Calculated properties

Crystal & System & Functional & Remark & Result \\
\hline
Mo_4 on Si(111):CH₃, one CH₃ per outermost Si atom & lowest-energy non-flat-lying structure & r²SCAN+rVV10 & - & minimum Mo–Mo distance within the cluster 2.06 angstrom; shortest distance to a surface H atom 2.10 angstrom; total Bader charge of the cluster 0.19 e; cluster-projected net spin moment, Hirshfeld scheme 0.0 μB; E_adh (vs. isolated cluster at its as-adsorbed geometry, positive if bound) 1.06 eV \\
4-atom Mo cluster on the TiN(111) surface terminated with a monolayer of O substituting for the next N layer & energetically preferred flat adsorption geometry & r²SCAN+rVV10 & an idealized termination & minimum Mo–Mo distance within the cluster 2.28 angstrom; shortest distance to a surface O atom 2.04 angstrom; total Bader charge of the cluster 2.06 e; cluster-projected net spin moment, Hirshfeld scheme 0.9 μB; E_adh (vs. isolated cluster at its as-adsorbed geometry, positive if bound) 5.88 eV \\
Mo_5 cluster on α-cristobalite SiO₂(101) with 4.9 Si-CH₃ groups per nm² & lowest-energy non-flat-lying structure & r²SCAN+rVV10 & - & minimum Mo–Mo distance within the cluster 2.21 angstrom; shortest distance to a surface H atom 1.98 angstrom; total Bader charge of the cluster 0.32 e; cluster-projected net spin moment, Hirshfeld scheme 0.0 μB; E_adh (vs. isolated cluster at its as-adsorbed geometry, positive if bound) 1.77 eV \\
Mo_5 on single-layer WSe₂ & energetically preferred flat adsorption geometry & r²SCAN+rVV10 & - & minimum Mo–Mo distance within the cluster 2.06 angstrom; shortest distance to a surface Se atom 2.54 angstrom; total Bader charge of the cluster 0.86 e; cluster-projected net spin moment, Hirshfeld scheme 0.0 μB; E_adh (vs. isolated cluster at its as-adsorbed geometry, positive if bound) 3.67 eV \\